First-principles data

Crystal	Space group	Method	Computed band gap [eV]	lab value
Zn6VO4(PO4)3	P1	DFT-HSE06	5.35	-
wurtzite boron monophosphide	-	DFT-HSE06	1.68	BP (zinc blende, F-43m): band gap = 2.0 eV
SrSn3Se4	R-3m	DFT-r2SCAN	0.35	-
Bi3SbTe6	R3m	DFT-r2SCAN	0.76	-